{"formula": "monoclinic TiV3O8", "sg": "C2/m", "xc": "DFT (PBEsol)", "lattice constant a [Å]": 9.100, "lattice constant b [Å]": 5.682, "lattice constant c [Å]": 4.552, "density [g/cm³]": 4.639, "mean distance to the nearest neighbour [Å]": 1.903, "β of the conventional cell [°]": 90.30}
{"formula": "monoclinic CdHgS2", "sg": "Cm", "case": "+0.5% [100] uniaxial strain", "xc": "DFT (r2SCAN)", "lattice constant a [Å]": 15.50, "lattice constant b [Å]": 4.182, "lattice constant c [Å]": 7.233, "density [g/cm³]": 6.055, "mean distance to the nearest neighbour [Å]": 2.554, "shortest distance from Cd to its first shell of neighbours [Å]": 2.548}